Computed values

- InGa3P4 (space group R3m), -1.2% uniaxial strain along [1-100]: PET-OMat-S (machine-learned potential) strain energy 1.071 meV per atom, longitudinal stress in uniaxial tension (+) or compression (−) -1.297 GPa